Simulation summary

[PBE+D3(BJ)] monoclinic Bi2Sb2Se3Te3 [Cm], at 3 gigapascals (remark: without LO-TO splitting): highest Γ-point phonon frequency = 181 cm-1
[r2SCAN+D3(BJ)] trigonal HfTiS4 [P-3m1], (0001) biaxial strain, ε = +2% (remark: without LO-TO splitting): highest Γ-point phonon frequency = 349 cm-1
[SevenNet-0+D3(BJ) (machine-learned potential)] rhombohedral YAlO3 [R-3c], (0001) biaxial strain, ε = +0.75% (remark: without LO-TO splitting): highest Γ-point phonon frequency = 745 cm-1
[CHGNet 0.3.0 (machine-learned potential)] trigonal Al2PSb [P3m1], -3% [11-20] uniaxial strain (remark: without LO-TO splitting): highest Γ-point phonon frequency = 360 cm-1
[PET-OMat-S (machine-learned potential)] tetragonal ZrNbCN [P4/mmm], (001) biaxial strain, ε = +3.6% (remark: without LO-TO splitting): highest Γ-point phonon frequency = 596 cm-1
[DFT-r2SCAN] tetragonal In2AlP2Sb [I-4m2], (001) biaxial strain, ε = +0.75% (remark: without LO-TO splitting): highest Γ-point phonon frequency = 373 cm-1
[DFT-PBE] rhombohedral LaYAl2O6 [R32], -1.5% equibiaxial strain in (0001), other strain components zero (remark: without LO-TO splitting): highest Γ-point phonon frequency = 766 cm-1
[DFT-PBEsol] hcp Cu (remark: without LO-TO splitting): highest Γ-point phonon frequency = 261 cm-1